Computed values

Compound, Space group, Functional, net magnetization [μB per atom]
Zr4NbGa3, I4/mcm, r²SCAN, 0.00
FeTe2O5, Pna21, r2SCAN+U, 0.00
Na3LiPa2Te6, C2/m, r2SCAN+rVV10, 0.00
CuCr4GeS8, F-43m, r²SCAN, 0.80